Formula, Space group, System, Method, Result
Al2Co, Fm-3m, -, hybrid DFT (HSE06), wavenumber of the lowest-lying optical phonon at the Brillouin zone centre (negative if imaginary) 270.9 1/cm
ZrSrO2Te, P4mm, -, DFT (PBEsol), "wavenumber of the lowest-lying optical phonon at the Brillouin zone centre (negative if imaginary) 89.55 1/cm; direction-averaged optical dielectric constant 6.151; c-axis lattice thermal conductivity at 300 K 4.261 W/m·K; n_avg (long-wavelength limit, mean over directions) 2.480"
ZnZrMg, P4/nmm, -, BLYP, wavenumber of the lowest-lying optical phonon at the Brillouin zone centre (negative if imaginary) 62.17 1/cm
LiAgGa2S4, I-4, on the lattice of LiAgGa2Se4, DFT (PBEsol), "wavenumber of the lowest-lying optical phonon at the Brillouin zone centre (negative if imaginary) 54.81 1/cm; direction-averaged optical dielectric constant 6.121; n_avg (long-wavelength limit, mean over directions) 2.474"
Ti2Ba3O7, Fmm2, -, DFT (PBEsol), "wavenumber of the lowest-lying optical phonon at the Brillouin zone centre (negative if imaginary) 76.39 1/cm; direction-averaged optical dielectric constant 5.502; n_avg (long-wavelength limit, mean over directions) 2.346"
AlAgNaF6, C2, -, DFT (PBEsol), wavenumber of the lowest-lying optical phonon at the Brillouin zone centre (negative if imaginary) 57.36 1/cm
PdK2H6, Fm-3m, lattice fixed to that of Rb2PdH6, r2SCAN+D3(BJ)-ATM, "wavenumber of the lowest-lying optical phonon at the Brillouin zone centre (negative if imaginary) 94.84 1/cm; direction-averaged optical dielectric constant 2.596; n_avg (long-wavelength limit, mean over directions) 1.611; birefringence Δn (ne − no) 0.000"
Ti3CN2, P-3m1, -, PET-OMAD-S (machine-learned potential), wavenumber of the lowest-lying optical phonon at the Brillouin zone centre (negative if imaginary) 189.0 1/cm
alpha-tungsten diphosphide, -, biaxially strained by -1.5% in the (100) plane, DFT (r2SCAN), wavenumber of the lowest-lying optical phonon at the Brillouin zone centre (negative if imaginary) 141.4 1/cm
PbTiO3, Pm-3m, on the lattice of PbWO3, vdW-DF3-opt1, wavenumber of the lowest-lying optical phonon at the Brillouin zone centre (negative if imaginary) -209.9 1/cm
Al3NiIr2Ti3, P-62m, -, DFT (PBEsol), wavenumber of the lowest-lying optical phonon at the Brillouin zone centre (negative if imaginary) 98.15 1/cm
BeCd5S4Se2, Pmm2, -, DFT (PBEsol), wavenumber of the lowest-lying optical phonon at the Brillouin zone centre (negative if imaginary) 33.91 1/cm
Rb2TeBr4, I4/mmm, -, hybrid DFT (HSE06), wavenumber of the lowest-lying optical phonon at the Brillouin zone centre (negative if imaginary) 29.03 1/cm
NiCoZr2, P2_1/m, at p = 12 GPa, DFT (r2SCAN), wavenumber of the lowest-lying optical phonon at the Brillouin zone centre (negative if imaginary) 101.4 1/cm
silicon carbide, I2_12_12_1, biaxially strained by +1% in the (001) plane, DFT (r2SCAN), wavenumber of the lowest-lying optical phonon at the Brillouin zone centre (negative if imaginary) 248.7 1/cm
ordered Cd0.5Zn0.5O, Pmc2_1, -, DFT (PBEsol), wavenumber of the lowest-lying optical phonon at the Brillouin zone centre (negative if imaginary) 53.12 1/cm; directionally averaged lattice thermal conductivity κL at 300 K 10.30 W/m·K; average κL at 300 K (isotopically pure) 10.78 W/m·K